titanium bismuth antimonide (TiBiSb) (Fmmm); DFT (r2SCAN); V/N 22.9 Å³/atom
intermetallic Sc4FePd (C2/c); DFT (r2SCAN); V/N 20.4 Å³/atom
intermetallic Y12Ni6Au (Im-3); DFT (r2SCAN); V/N 23.6 Å³/atom
intermetallic BaSrZn (I4mm); DFT (r2SCAN); V/N 40.7 Å³/atom
Sr6N3Br2F (P-3m1); DFT (r2SCAN); V/N 22.6 Å³/atom
FeTiWO6 (P42nm); r2SCAN+U; V/N 11.0 Å³/atom
intermetallic W4Cr5 (I4/mmm); DFT (r2SCAN); V/N 14.1 Å³/atom
BaAuScTe2Se (Cmcm); r2SCAN+rVV10; V/N 28.1 Å³/atom
gadolinium cobalt aluminum germanide (Gd2CoAl4Ge2) (I4/mmm); DFT (r2SCAN); V/N 18.5 Å³/atom
barium nickel neptunium selenide (BaNiNpSe3) (Cmcm); r2SCAN+rVV10; V/N 25.4 Å³/atom
HfZr2TiN (P4/mmm); DFT (r2SCAN); V/N 18.1 Å³/atom
yttrium scandium oxide (Y3ScO) (Pm-3m); DFT (r2SCAN); V/N 23.5 Å³/atom